Within r2SCAN, monoclinic CsAlBP<sub>2</sub>O<sub>8</sub>(OH) (P2<sub>1</sub>/c) is found to have a nearest neighbours (H–O) of 0.96 Å, a nearest neighbours (B–O) of 1.45 Å, a nearest neighbours (P–O) of 1.51 Å, a nearest neighbours (Al–O) of 1.84 Å and a nearest neighbours (Cs–O) of 3.07 Å.